At the r2SCAN level, tetragonal Ba₂Hg (I4/mmm) shows a density of states within about 0.4 eV of the Fermi level of 0.902 states/eV per atom.
According to HSE12, the (10-10) surface of Mg6Pt2Ag (P-3m1) (4.0 Å film) has a work function of 3.08 eV.